{"formula": "alpha-alumina", "sg": "R-3c", "case": "aluminum-site yttrium next to aluminum-site lanthanum, charge +2, spin 1, about C1 symmetry, nucleus: Y with 9 O at 2.03 to 2.83 Å, part of the defect, 6.12 Å from the atom with the most spin", "xc": "r²SCAN on HSE06 geometries", "remark": "the isotropic part lacks core polarization", "isotropic part of the ⁸⁹Y hyperfine tensor [MHz]": 1.74, "axial component b of the ⁸⁹Y hyperfine tensor (where A∥ = a + 2b) [MHz]": -0.24}
{"formula": "baddeleyite (zirconia)", "case": "zirconium-site yttrium next to oxygen-site fluorine, charge +1, spin 1/2, on the O site with 3 Zr at a mean 2.09 Å, about C1 symmetry, nucleus: Y with 6 O at 2.17 to 2.40 Å and 1 F at 2.23 Å, part of the defect, 2.4 Å from the atom with the most spin", "xc": "hybrid DFT (HSE06)", "remark": "the isotropic part lacks core polarization", "isotropic part of the ⁸⁹Y hyperfine tensor [MHz]": 1.84, "axial component b of the ⁸⁹Y hyperfine tensor (where A∥ = a + 2b) [MHz]": -0.74}
{"formula": "C-type yttrium oxide", "case": "yttrium-site cobalt, charge -2, spin 1, on the Y site with 6 O at a mean 2.28 Å, about C1 symmetry, nucleus: Y with 6 O at 2.21 to 2.36 Å, 3.26 Å from the atom with the most spin", "xc": "hybrid DFT (HSE06)", "remark": "hardly checked against measurements for such a metal; the isotropic part lacks core polarization", "isotropic part of the ⁸⁹Y hyperfine tensor [MHz]": 3.62, "axial component b of the ⁸⁹Y hyperfine tensor (where A∥ = a + 2b) [MHz]": 0.45}